Computed values

compound  space group  functional  remark  E_f [eV atom⁻¹]  observed
CuGa3As2Se2  P-4m2, tetragonal  LDA  -  -0.39  -
TiCrN  P4/nmm, tetragonal  PET-OMat-S (machine-learned potential)  -  -1.15  -
Cd2MnI5Cl  Cm, monoclinic  optB86b-vdW  doubtful: it includes the strain energy of another functional's geometry  -0.89  -
CdN6  C2, monoclinic  HSE06  -  0.57  CdN6 (Pbca): formation enthalpy 107.8 kcal/mol (298 K)
Sr4SbAs3H4  Cm, monoclinic  r2SCAN  -  -0.82  -
PtAuAgZn  P4mm, tetragonal  PBEsol  -  -0.24  -
LiCuIn2Te3Se  Cm, monoclinic  r2SCAN  -  -0.62  -
Sc6TeO12  R-3, rhombohedral  SOGGA  -  -3.12  -
NbW2Mo2C5  P3m1, trigonal  r2SCAN  -  -0.23  -
BeCd2S2Se  Imm2, orthorhombic  PBEsol+D3(BJ)  -  -0.66  -
KHSe  R3m  PBEsol  -  -0.69  KHSe (R-3m): formation enthalpy -35.9 kcal/mol, or -0.519 eV/atom (298 K)
Zr2TiNi  P4/mmm, tetragonal  r2SCAN+rVV10  -  -0.15  -
Ti3Te5Se  R3, rhombohedral  rVV10  -  -0.72  -
GaAlB2As4  Pm  PBEsol  -  0.03  -
PtTiCu2  Cmmm, orthorhombic  optB86b-vdW  doubtful: it includes the strain energy of another functional's geometry  -0.21  -
LiZn2GaSe4  I-42m  SCAN  doubtful: it includes the strain energy of another functional's geometry  -0.89  -